Computed values

Task: estimate the DD-PBE0 result for N replacing O in Cs3F3O3Te (R3) (1 in every 9 substituted).
Answer: calculated widest gap in the density of states around E_F 4.878 eV, calculated gap between the highest occupied and lowest unoccupied levels 4.878 eV, total spin moment per cell 1 Bohr magnetons and maximum local spin moment 0.728 Bohr magnetons

Q: What does DSH give for MgS5SeZn5 (R3m)?
A: The calculated widest gap in the density of states around E_F is 3.393 eV and the calculated gap between the highest occupied and lowest unoccupied levels is 3.393 eV.

Q: What does r2SCAN give for Ga4AlSb5 (Cm)?
A: The calculated widest gap in the density of states around E_F is 0.573 eV and the calculated gap between the highest occupied and lowest unoccupied levels is 0.573 eV.
As measured, Al0.2Ga0.8Sb (alloy, F-43m) has a band gap of 0.94 eV (300 K, cast ingot, p-type 8.6e17 to 2.8e18 cm-3, optical).

Q: What does DD-r2SCANH give for the neutral Cd vacancy (site 2 of 3) in Cd3Ga2GeO8 (Cm) (28-atom simulation cell) (remark: doubtful)?
A: The calculated widest gap in the density of states around E_F is 1.473 eV.